Simulation summary

Crystal & System & Functional & Remark & ¹¹⁵In C_Q [MHz] & Electric-field-gradient (EFG) asymmetry η \\
\hline
amorphous InGaZnO4 of low density (4.75 g/cm³) & In atom (with a share of the trapped electrons; neighbours O at 2.14, 2.16, 2.45 and 2.48 Å; nearest metal In at 2.97 Å; 2.95 Å from the defect) at interstitial H (charge -1; as a hydroxyl; nearest metals Zn at 2.5 Å, In at 2.8 Å, Ga at 2.9 Å, In at 2.9 Å and Ga at 3.5 Å) & LAK on r2SCAN geometries & such values missed their lab check, which had only other elements; a learned potential made the glass; it may ionize in a larger cell; metals trap two of the electrons, and in HSE06 such forms are almost never as stable as charge +1; includes a lasting rearrangement of the glass & 349 & 0.70 \\